LiNi$_{3}$O$_{4}$ (Pm$\bar{3}$m, cubic); r²SCAN; largest atomic moment 1.43 μB; magnetisation 0.00 T; size of the spin polarisation at Fermi level 0.00 %; lead of parallel spins over the best other order -25 meV per magnetic atom
Sc$_{2}$ZrN (P6$_{3}$/mmc, hexagonal); r²SCAN; largest atomic moment 0.15 μB; magnetisation 0.00 T; size of the spin polarisation at Fermi level 0.00 %; lead of parallel spins over the best other order -14 meV per magnetic atom